First-principles data

Q: What does PET-MAD-S 1.6 (machine-learned potential) give for RuCu2Al3 (No. 164)?
A: The bulk modulus is 144 GPa.